Computed values

r2SCAN+rVV10//rev-vdW-DF2 run on CH₂OH on Ru(0001) in the presence of preadsorbed acac (2.5 ligands/nm²), 1.59 nm² cell, acac: acetylacetonate (remark: the same calculation in rev-vdW-DF2 missed its lab check on clean surfaces; the clean surface's cell may differ in width) finished: change in adsorbate binding energy from the clean surface (positive = weakened, negative = strengthened) = 0.21 eV
optB88-vdW//rev-vdW-DF2 run on MoH2Cp2 adsorbed on Mo(321) precovered with 10.8 NH per nm², slab cell with a surface area of 1.67 nm² (remark: the same calculation in rev-vdW-DF2 missed its lab check on clean surfaces; a pose with a barely broken bond is lower; an adsorbed state may be short-lived; an adsorbate's ring lies on the surface, and has nearly left its metal; it may split as it lands; it binds differently on the clean surface) finished: change in adsorbate binding energy from the clean surface (positive = weakened, negative = strengthened) = 3.67 eV
optB88-vdW//rev-vdW-DF2 run on CH3 adsorbed on Rh(211) precovered with 1.7 (MeCp) per nm², 1.78 nm² cell (remark: the same calculation in rev-vdW-DF2 missed its lab check on clean surfaces; the layer has a lower arrangement that the search missed; the clean surface's cell may differ in width) finished: change in adsorbate binding energy from the clean surface (positive = weakened, negative = strengthened) = -0.04 eV